At the r²SCAN level, F1 K3 Te1 (Pm$\bar{3}$m) shows a binding energy of a hydrogen-like donor of 90.18 meV, an orbital radius of a hydrogen-like donor of 10.7 Å and a static permittivity that screens a point charge of 8.0.
At the r²SCAN level, In2 N2 Th1 (P3m1) shows a net magnetic moment of 0.00 μB per atom.
According to r²SCAN, KCu2TaS4 (Ama2) has a volume of 23.7 Å³ per atom.
According to r²SCAN, Au2 In3 Sn1 (Pn$\bar{3}$m) has a formation energy of -0.25 eV per atom.
At the the study of doping limits (r2SCAN, against HSE06's band edges) level, Cd1 La2 O6 Pd1 (P2$_1$/c) shows a p-type doping limit above the valence-band top of 1.01 eV, a n-type doping limit below the conduction-band bottom of 0.78 eV and a lower doping limit of 0.78 eV.
At the r2SCAN+rVV10 level, Bi1 La1 O6 Ti1 (P312) shows a net magnetic moment of 0.00 μB per atom.
In experiments on F2 Mg1 (P42/mnm), the optical gap is 11.8 eV (single crystal, approximate one-photon absorption edge). According to r²SCAN, F2 Mg1 (P$\bar{3}$1m) has a theoretical band gap of 8.09 eV.
At the r²SCAN level, Al9 La2 (Cmcm) shows a theoretical band gap of 0.00 eV.
According to HSE, Ga4 Nb3 O14 (P$\bar{1}$) has a theoretical least direct gap of 2.11 eV.
According to r²SCAN, Ac2 Cu1 O4 (I4/mmm) has a bulk modulus of 152 GPa.
According to r²SCAN, Cs1 N2 Ta1 (I$\bar{4}$2d) has a formation energy of -1.13 eV per atom.
At the r²SCAN level, Ba2 Sb3 Ta1 (Pnma) shows a formation energy of -0.78 eV per atom.
According to r2SCAN+rVV10, Ba1 Ca1 Si1 (Pnma) has a formation energy of -0.55 eV per atom.
At the r²SCAN level, the (10-11) surface of Ni13Pt11 (P-3m1) shows a surface energy of 1.79 J/m².
At the r2SCAN, from the Fermi surface level, Mn1 Ni2 (I4$_1$/amd) shows a mean plasma frequency of 5.14 eV.
At the r²SCAN level, Ga1 La2 Se1 (Cmcm) shows a shear modulus of 33 GPa and a Young's modulus of 83 GPa.